crystal & space group & functional & bulk modulus [GPa] \\
\hline
AgAuV$_2$S$_4$ & No. 164 & r2SCAN & 79 \\
Hf$_6$GaP$_2$ & No. 189 & r2SCAN & 147 \\
Ca$_4$GdO(BO$_3$)$_3$ (GdCOB) & No. 8 & r2SCAN & 108 \\
SrNi$_2$Si & No. 59 & r2SCAN & 78 \\